DFT results

low-density amorphous structure of InGaZnO₄ at 4.75 grams per cubic centimetre, Ga atom (bonded to 4 O at 1.78 to 1.89 Å), sample 6, generated by quenching, no defect introduced; HSE06 on r2SCAN geometries (remark: such values missed their lab check; a learned potential made the glass); ⁷¹Ga QCC (C_Q) -19.5 MHz